polar Pca2₁ HfO2 with cation-site fractions of 6.25% La and 3.12% W, unstressed, disorder represented by a single Hf29La2WO64 quasirandom cell by r2SCAN+rVV10 -> average Z*_Born(La) 4.33 e, average Z*_Born(Hf) 5.23 e, average Z*_Born(W) 6.57 e, average Z*_Born(O) -2.61 e